{"compound": "NiIr2O5", "space_group": "C2/m, #12", "method": "r2SCAN+U", "remark": "the magnetic order is undecided", "magnetic moment [μB/atom]": 0.04}
{"compound": "FeRh2Al3", "space_group": "P4/mmm, #123", "method": "r²SCAN", "magnetic moment [μB/atom]": 0.00}